Computed values

We ran r2SCAN+rVV10 on one H2 molecule in non-crystalline MgAl2O4 (at one cell's bottleneck, in a ring of 4 Al, 1 Mg and 5 O atoms, centred 1.55 Å from the nearest atom of the undisturbed glass, closest contact H to O 1.89 Å) (remark: a learned potential made the glass) and found that its length of the hop over the barrier is 5.4 Å, its largest net move of an atom of the glass in the hop over the barrier is 0.2 Å, its barrier of that single hop from its shallower side (at coarser settings) is 0.73 eV and its barrier of that single hop from its deeper side (at coarser settings) is 1.88 eV.
When the reaction Hf-O + H2 → Hf-H + H-O of one molecule with one Hf-O bond in non-crystalline Hf2Si2O5N2 (for one typical 2.33 Å bond joining the target Hf (neighbors: 5 O, 2 N) to the leaving O (neighbors: 1 Si, 2 Hf, angles to this bond 87° and 108°)) is calculated with PBE0-D3(BJ) on r2SCAN+rVV10 geometries (remark: a learned potential made the glass; the attacked bond doesn't fully break), the calculated gap of the cell at Γ (at the transition state) is 5.02 eV and the calculated gap of the cell at Γ (in the product) is 5.04 eV.
When the Langmuir–Hinshelwood step MoO2Br2* + Al* → MoO2Br* + AlBr* on the (110) surface of Mo precovered with 14.3 Al per nm² (supercell area of 1.12 nm²) is calculated with harmonic transition-state theory on rev-vdW-DF2 (remark: this method missed its lab check on clean surfaces' barriers; an adsorbed state may be short-lived; it may split as it lands; may be too fast, as any rise to the separated fragments isn't counted), the log10 of the forward rate constant in s⁻¹ (200 °C, per site at unit coverages) is 7.6, the log10 of the forward rate constant in s⁻¹ (300 °C, per site at unit coverages) is 8.5 and the log10 of the forward rate constant in s⁻¹ (400 °C, per site at unit coverages) is 9.2.
When calcium and hafnium co-doped Al0.75Sc0.25N, hexagonal BN-like polymorph with planarity enforced, 8.33% and 8.33% of cation sites respectively (relaxed lattice parameters and positions (zero stress), one Al28Sc12Hf4Ca4N48 SQS, no configurational averaging) is calculated with DFT-PBEsol (remark: not checked against measurements), the lattice constant a is 3.494 Å and the lattice constant c is 4.353 Å.
We ran G0W0@ωB97X-D3(BJ)//ωB97X-D3(BJ) on gaseous Si(SiH3)Cl (name: chloro(silyl)silicon) and found that its binding energy of occupied level 7 (counted from the highest, with levels of like energy grouped) is 18.3 eV.
We ran r2SCAN+rVV10 on the etch step *Ni + *I → NiI(g) (the Ni is an adatom, and takes I from the terrace) on (111) surface of nickel carrying 1.2 I per nm² on the terrace (0.83 nm² supercell) and found that its zero-point correction to the activation barrier is -0.01 eV.
We ran PBEsol ΔSCF on r2SCAN+rVV10 geometries on a C atom (bonded to 3 H and In; one of 3 alike) of intact adsorbed InMe3 on β-Si3N4 (0001) with surface densities of 6.0 nm⁻² for OH and 6.0 nm⁻² for NH (surface coverage 0.67 nm⁻²) (remark: not checked against measurements; the surface is metastable, as it has a lower form) and found that its core-level C 1s binding-energy shift (relative to C bonded to 3 H and In in gaseous InMe3) is -0.63 eV.
We ran PBEsol on r2SCAN+rVV10 geometries on a shorted Hf0.5Zr0.5O2-based FeCAP (Pca21 phase, (111) orientation) with Ir(111) electrodes (6 cation planes thick, ordered alloy, fcc Ir strained to fit the film, abrupt single-domain model, polarization counted from cubic fluorite, with 1 O added for each outermost cation at its top interface, polarized away from the top interface) (remark: not checked against measurements) and found that its shift of the top interface's electron barrier from the stoichiometric interface's is 0.97 eV.
We ran harmonic transition-state theory on rev-vdW-DF2 on the reaction SiH4* → SiH3* + H* on Si-terminated tetragonal MoSi2(112) precovered with 6.5 Br per nm² (1.24 nm² cell) (remark: this method missed its lab check on clean surfaces' barriers; the surface itself rearranges; the layer has a lower arrangement that the search missed; the layer rearranges into a higher form than its reference, and a lower one may exist) and found that its log10 of the forward rate constant in s⁻¹ (200 °C) is 5.6, its log10 of the forward rate constant in s⁻¹ (300 °C) is 6.6 and its log10 of the forward rate constant in s⁻¹ (400 °C) is 7.3.
We ran HSE06-D3(BJ)//r2SCAN+rVV10 with a ωB97M-V cluster correction on the reaction Zr-O-H* + SiH3(NiPr2) → Zr-O-SiH3* + HNiPr2 (next cycle's ligand exchange; following O-H* + ZrCl4 → O-ZrCl3* + HCl and then O-ZrCl3* + H2O → O-ZrCl2(OH)* + HCl and then O-ZrCl2(OH)* + H2O → O-ZrCl(OH)2* + HCl and then O-ZrCl(OH)2* + H2O → O-Zr(OH)3* + HCl; the grafted Zr is bonded to one O and one OH of the surface) on α-cristobalite SiO2(101) with 4.9 single silanols per nm² (1.63 nm² cell) (remark: r2SCAN+rVV10 missed its lab check on barriers; a higher saddle may lie on the way; the by-product is still bonded) and found that its reverse barrier (from the adsorbed products) is 0.65 eV and its overall barrier (largest rise from any state to a later one, desorption included) is 0.64 eV.
We ran harmonic transition-state theory on r2SCAN+rVV10//rev-vdW-DF2 on the reaction NiCp(NO)* → Ni(NO)* + (Cp)* on Ni/Si-terminated NiSi(111) precovered with 2.6 Si per nm² (supercell area of 1.16 nm²) (remark: the same calculation in rev-vdW-DF2 missed its lab check on clean surfaces' barriers; an adsorbed state may be short-lived; the path may rise further; only an estimate, as no saddle converged; may be too fast, as any rise to the separated fragments isn't counted) and found that its log10 of the forward rate constant in s⁻¹ (200 °C) is 1.6, its log10 of the forward rate constant in s⁻¹ (300 °C) is 3.7 and its log10 of the forward rate constant in s⁻¹ (400 °C) is 5.1.
We ran binary-encounter-Bethe (BEB) theory on G0W0 levels//ωB97X-D3(BJ) on gaseous InCl3(NHMe2) (name: trichloro(dimethylamine)indium) (remark: not checked against measurements) and found that its total electron-impact ionization cross section at 100 eV is 21.8 Å², its total electron-impact ionization cross section at 200 eV is 17.3 Å², its total electron-impact ionization cross section at 500 eV is 10.2 Å² and its total electron-impact ionization cross section at 1000 eV is 6.24 Å².